Simulation summary

Crystal & Case & Theory & Remark & Standard free energy change ΔG° at 25 °C [kJ mol⁻¹] \\
\hline
aqueous conversion of [Cd(H2PO4)(H2O)5]⁺ (octahedral, singlet, ligand bound by 1 phosphoryl O, protonated at phosphoryl O ×2) to [Cd(H2PO4)(H2O)6]⁺ (pentagonal bipyramidal, singlet, ligand bound by 1 phosphoryl O, protonated at phosphoryl O ×2) & balanced by liquid water; ligand, in any protonation state: phosphate & r2SCAN-D4/SMD//B3LYP-D4 with no outer waters & not checked against measurements & 13.4 \\
aqueous conversion of [Fe(C6H4O2)2(H2O)2]⁻ (distorted octahedral, sextet, ligand bound by 4 phenolic O) to [Fe(C6H4O2)2(H2O)]⁻ (trigonal bipyramidal, sextet, ligand bound by 4 phenolic O) & balanced by liquid water; ligand, in any protonation state: catecholate & PBE0-D3(BJ)/SMD//B3LYP-D4 with no outer waters & not checked against measurements & 2.7 \\
the aqueous conversion of [BiCl2(OH)(H2O)2] (distorted square pyramidal, singlet) to [BiCl2(OH)(H2O)] (seesaw, singlet) & balanced by liquid water & r2SCAN-D4/SMD//B3LYP-D4 with no outer waters & not checked against measurements & -2.8 \\
aqueous conversion of [Cu(C6H15NO3)(H2O)]⁺ (roughly tetrahedral, singlet, ligand bound by 2 alcohol OH and 1 amine N, protonated at alcohol O and coordinated alcohol O ×2) to [Cu(C6H15NO3)]⁺ (tetrahedral, singlet, ligand bound by 3 alcohol OH and 1 amine N, protonated at coordinated alcohol O ×3) & balanced by liquid water; ligand, in any protonation state: triethanolamine & PBE0-D3(BJ)/SMD//B3LYP-D4 with no outer waters & not checked against measurements & 16.5 \\
the aqueous conversion of [Nb(C4H4O6)(OH)3(H2O)] (distorted octahedral, singlet, ligand bound by 1 alcohol O and 1 carboxyl O, protonated at alcohol O and carboxyl O) to [NbO(C4H4O6)(OH)(H2O)2] (octahedral, singlet, ligand bound by 1 alcohol O and 1 carboxyl O, protonated at alcohol O and carboxyl O) & balanced by liquid water; ligand, in any protonation state: L-tartrate & LC-ωPBE-D3(BJ)/SMD//B3LYP-D4 with no outer waters & not checked against measurements & 7.4 \\
aqueous conversion of [Zr(C2O4)(OH)2(H2O)3] (pentagonal bipyramidal, singlet, ligand bound by 2 carboxyl O) to [Zr(C2O4)(OH)2(H2O)2] (octahedral, singlet, ligand bound by 2 carboxyl O) & balanced by liquid water; ligand, in any protonation state: oxalate & PBE0-D3(BJ)/SMD//B3LYP-D4 with no outer waters & not checked against measurements & -3.6 \\
aqueous conversion of [Zn(C2H7NO)(OH)(H2O)]⁺ (distorted tetrahedral, singlet, ligand bound by 1 alcohol OH and 1 amine N, protonated at coordinated alcohol O) to [Zn(C2H7NO)(OH)(H2O)2]⁺ (tetrahedral, singlet, ligand bound by 1 amine N, protonated at alcohol O) & balanced by liquid water; ligand, in any protonation state: ethanolamine & r2SCAN-D4/SMD//B3LYP-D4 with no outer waters & not checked against measurements & 6.9 \\
the aqueous conversion of [Fe(C4H4O5)(H2O)4]⁺ (octahedral, sextet, ligand bound by 1 alcohol O and 1 carboxyl O, protonated at carboxyl O) to [Fe(C4H5O5)(OH)(H2O)3]⁺ (octahedral, sextet, ligand bound by 1 alcohol OH and 1 carboxyl O, protonated at carboxyl O and coordinated alcohol O) & balanced by liquid water; ligand, in any protonation state: L-malate & PBE0-D3(BJ)/SMD//B3LYP-D4 with no outer waters & not checked against measurements & 16.8 \\
aqueous conversion of [MoO3(C2H3O2)(C2H4O2)]⁻ (distorted octahedral, singlet, ligand bound by 3 carboxyl O, protonated at carboxyl O) to [MoO2(C2H3O2)2(OH)(H2O)]⁻ (octahedral, singlet, ligand bound by 2 carboxyl O) & balanced by liquid water; ligand, in any protonation state: acetate & r2SCAN-D4/SMD//B3LYP-D4 with no outer waters & not checked against measurements & 9.6 \\
aqueous conversion of [CrF(H2O)5]⁺ (octahedral, quintet) to [CrF(H2O)3]⁺ (square planar, quintet) & water in the balanced reaction taken as liquid & LC-ωPBE-D3(BJ)/SMD//B3LYP-D4 with no outer waters & not checked against measurements & -7.2 \\
the aqueous conversion of [La(C2H6O7P2)(H2O)6]⁺ (square antiprismatic, singlet, ligand bound by 2 phosphoryl O, protonated at alcohol O and phosphoryl O ×2) to [La(C2H6O7P2)(H2O)7]⁺ (capped square antiprismatic, singlet, ligand bound by 2 phosphoryl O, protonated at alcohol O and phosphoryl O ×2) & balanced by liquid water; ligand, in any protonation state: 1-hydroxyethane-1,1-diphosphonate & PBE0-D3(BJ)/SMD//B3LYP-D4 with no outer waters & not checked against measurements & 4.1 \\
aqueous conversion of [Ta(C3H6NO3)(OH)4] (octahedral, singlet, ligand bound by 1 alcohol O and 1 carboxyl O, protonated at amine N) to [Ta(C3H5NO3)(OH)3] (octahedral, singlet, ligand bound by 1 alcohol O, 1 amine N and 1 carboxyl O) & balanced by liquid water; ligand, in any protonation state: L-serinate & ωB97M-V/SMD//B3LYP-D4 with no outer waters & not checked against measurements & -10.2 \\